Computed values

Aluminum impurity atoms dissolved in molybdenum monophosphide (P-6m2) (chemical-potential range limited by precipitation of the pure elements or by vacancies forming spontaneously, without other compounds as competing phases) was studied in RPBE on r2SCAN geometries (remark: the same calculation in r2SCAN missed its lab check), where its Q (V_P mechanism, equilibrium, Mo-rich, from the most stable site) equals 3.37 eV and its activation energy for P-vacancy-mediated diffusion at equilibrium under P-rich conditions, referenced to the most stable site equals 5.23 eV.